Simulation summary

HSE06 hybrid DFT predicts that a vacancy of O next to a vacancy of O in monoclinic HfO2 (space group P21/c) (on the O site with 4 Hf neighbours at a mean 2.20 Å and the O site with 4 Hf neighbours at a mean 2.20 Å, net spin 0 μB at charge 0 and 1 μB at charge -1, in a metastable form at charge 0) (remark: the host also self-traps holes; such energies were too low in their lab check) has a vertical emission energy for recombination of a valence band hole with the defect in charge state -1 of 4.16 eV and a vertical photoionisation energy for hole release from charge state 0 of 5.57 eV. RPBE on r2SCAN geometries predicts that substitutional P on the Ta site in amorphous Cu50Ta50 (unweighted average over sites) (remark: not checked against measurements; a learned potential made the glass; only 1 site gave a value; sites were chosen for an easy hop of the host's atom) has a migration barrier into a neighboring Ta vacancy of 1.11 eV. HSE06 (relaxed in HSE06) gives a substitutional fluorine impurity (F_O) in amorphous In-Ga-Zn-O of composition In:Ga:Zn = 1:1:2 (O site originally coordinated by two Ga at 1.86 and 1.88 Å and one Zn at 1.99 Å) (remark: a learned potential made the glass; not checked against measurements; one site in one model) a Fermi level, counted upwards from the conduction band minimum, at which the ion takes two electrons and parts into a neutral O vacancy and a distant ion (charge +1) of 0.57 eV. HSE06+rVV10 on r2SCAN+rVV10 geometries predicts that free-standing defect-free h-BN monolayer with one In adatom, at 6% biaxial tensile strain (adsorption minimum, periodically repeated 72-atom sheet) has an E_HOMO − E_vac (atom side) of -3.18 eV and a lowest unoccupied level relative to vacuum on the atom side of -2.21 eV.